Task: estimate the PBEsol+D3 result for Cu2 Sn1 Te3 (Imm2) (-0.8% (001) biaxial strain).
Answer: DOS near E$_F$ (about ±0.2 eV) 0.144 states/eV per atom

Task: estimate the MACE-MPA-0 (machine-learned potential) result for Al4 C2 Mn1 Re3 Y2 (Fmmm) (at the lattice parameters of Y$_2$MnFe$_3$Al$_4$C$_2$) (remark: without LO-TO splitting).
Answer: highest optical phonon frequency at Γ 1009 1/cm

Task: estimate the PET-OMAD-S (machine-learned potential) result for C1 In1 Ta3 (Cmcm).
Answer: compression modulus 183 GPa

Q: What does vdW-DF2 give for KSeS7 (Cm)?
A: The mean atomic volume is 29.6 A^3/atom.

Task: estimate the PBEsol result for Al1 Co1 Pt1 Ta1 (P4mm) (remark: without LO-TO splitting).
Answer: highest optical phonon frequency at Γ 354 1/cm

Q: What does rVV10 give for Ga1 In1 S1 Te1 (P$\bar{3}$m1)?
A: The lowest ω$_{opt}$(Γ) (< 0 if imaginary) is 19.68 1/cm.

Q: What does SCAN+rVV10 give for Na2 S3 Se1 Ta2 (P3m1)?
A: The m$_e$* is 0.50 mₑ.

Task: estimate the PBEsol+DMFT result for C4 Si3 Ti1 (P$\bar{4}$m2) (P = 16 GPa).
Answer: maximum dynamically screened moment of a d shell in the paramagnetic state 0.025 μB and largest instantaneous d-shell magnetic moment 1.450 μB